First-principles data

crystal & case & functional & remark & result \\
\hline
bond scission of adsorbed CH3N that gives CH3* and N* on ruthenium (0001) & - & optB88-vdW//rev-vdW-DF2 & the same calculation in rev-vdW-DF2 missed its lab check & transition-state energy relative to the adsorbed reactant 1.49 eV \\
the reaction N2H4* → NH2NH* + H* on Mo(110) precovered with 3.6 Br per nm² & 1.12 nm² cell & r²SCAN+rVV10//rev-vdW-DF2 & the same calculation in rev-vdW-DF2 missed its lab check on clean surfaces' barriers & transition-state energy relative to the adsorbed reactant 0.66 eV; reverse reaction barrier with respect to separately adsorbed products 1.76 eV; change in transition-state energy from the clean surface, with both energies relative to the gas 0.08 eV \\